DFT results

| formula | symmetry | theory | result |
|---|---|---|---|
| Pb2AcFeO6 | R3 | r2SCAN+U | principal EFG component Vzz at the Fe site 0.61 ×10²¹ V/m²; EFG asymmetry parameter η at the Fe site 0.02; principal EFG component Vzz at the Ac site 9.00 ×10²¹ V/m²; EFG asymmetry parameter η at the Ac site 0.00 |
| TaNbMoCr | F-43m | DFT (r2SCAN) | average volume per atom 15.9 A^3/atom |
| Mg6Sn3Bi | Cmc2_1 | DFT (r2SCAN) | plasma frequency 2.19 eV; vF,rms 3.83 ×10⁵ m/s; product of resistivity and mean free path 43.1 ×10⁻¹⁶ Ω m²; lowest Drude plasma frequency 1.38 eV; largest principal value of ωp 3.05 eV; figure of merit ρλ along the optimal transport axis 24.6 ×10⁻¹⁶ Ω m² |
| BiClF2 | Cmcm | r2SCAN+rVV10 | electron effective mass 0.57 m_0 |